Simulation summary

[DD-PBE0 on HSE06 geometries] beta-trisilicon tetranitride, missing silicon atom (VSi), charge -1, spin 1/2, about C1 symmetry, nucleus: Si with 4 N at 1.69 to 1.74 Å, 1.69 Å from the atom with the most spin (remark: the isotropic part lacks core polarization): ²⁹Si isotropic hyperfine coupling constant = 24.4 MHz, b(²⁹Si) (A∥ = a + 2b) = -2.59 MHz
[r²SCAN on HSE06 geometries] diamond cubic Si [Fd-3m], Te on Si's site next to a vacancy of Si, charge +1, spin 1/2, about Cs symmetry, nucleus: Si with 4 Si at 2.35 to 2.36 Å, 3.83 Å from the atom with the most spin, mean of 2 alike (remark: the isotropic part lacks core polarization): ²⁹Si isotropic hyperfine coupling constant = -29.3 MHz, b(²⁹Si) (A∥ = a + 2b) = -5.02 MHz
[DD-PBE0 on HSE06 geometries] 4H-SiC [P63mc], Al on Si's site next to a vacancy of C, 4H polytype, charge -2, spin 1/2, on the hexagonal site of Si and the quasi-cubic site of C, about Cs symmetry, nucleus: Si with 3 C at 1.90 to 1.94 Å, with the most spin, mean of 2 alike (remark: the isotropic part lacks core polarization): ²⁹Si isotropic hyperfine coupling constant = -330 MHz, b(²⁹Si) (A∥ = a + 2b) = -29.5 MHz
[DD-PBE0 on HSE06 geometries] α-quartz silicon dioxide [No. 154], carbon–tin complex (CSi–SnSi), charge +1, spin 1/2, about C1 symmetry, nucleus: Si with 4 O at 1.61 to 1.62 Å, 4.22 Å from the atom with the most spin (remark: the isotropic part lacks core polarization): ²⁹Si isotropic hyperfine coupling constant = 1.08 MHz, b(²⁹Si) (A∥ = a + 2b) = -0.16 MHz